compound  space group  case  theory  remark  specific surface energy [J m-2]
SnSiO4  P-42_1m  (100) face, 9.1 Å film  GGA-PBE  -  0.74
FeCoNi2B2  Fmm2  (110) surface, 7.3 Å film  LDA  doubtful: it includes the strain energy of another functional's geometry  3.06
hexagonal Gd2O3  P-3m1  (0001) face, 17.5 Å film  MACE-MPA-0 (machine-learned potential)  -  0.79
HfSiC2  P6_3mc  (11-20) face, 6.7 Å film  PET-OMat-S (machine-learned potential)  -  1.42
TeO2  P4_32_12  (001) face, 5.6 Å film  CHGNet 0.3.0 (machine-learned potential)  -  0.45
ScMnAu4  C2/m  (010) face, 7.2 Å film  GGA-PBE  -  1.34
PtCu3  C2/m  (010) face, 4.1 Å film  GGA-PBEsol  -  2.08
orthorhombic-II HfO2  -  (001) face, 9.8 Å film  SevenNet-0 (machine-learned potential)  -  0.83
orthorhombic PtSi  Pnma  (100) surface, 13.9 Å film  r²SCAN  -  1.59
Ba2Sn  Pnma  (010) face, 11.4 Å film  GGA-PBE  -  0.44
tetragonal LiInO2  -  (100) face, 10.8 Å film  MACE-MPA-0 (machine-learned potential)  -  0.70
Nb2CP MAX phase  -  (11-20) face, 4.9 Å film  PET-OMat-S (machine-learned potential)  -  2.19
AlSb  F-43m  (110) surface, 15.2 Å film  MACE-MPA-0+D3(BJ) (machine-learned potential)  -  0.74
Cd2P3I  C2/c  (001) face, 3.7 Å film  GGA-PBEsol  -  0.43
Mo2N  R-3m  (10-11) face, 12.2 Å film  LDA  -  2.80
Y2CSe  R-3m  (11-20) face, 7.4 Å film  GGA-PBEsol  -  1.44